Simulation summary

## gaseous Re(O)H, name: hydridooxorhenium
B2GP-PLYP-D3(BJ)//ωB97X-D3(BJ) results
remark: the singlet is spin-contaminated, so the true gap is probably about twice this; a ground state's spin is unsure
triplet-to-singlet electronic energy change: 0.27 eV

## MgAl2O4 spinel, Ga incorporated on the Mg sublattice (Ga_Mg)
DFT (r2SCAN) results
number of unpaired electrons in the +1 charge state: 0.0
number of unpaired electrons in the 0 charge state: 1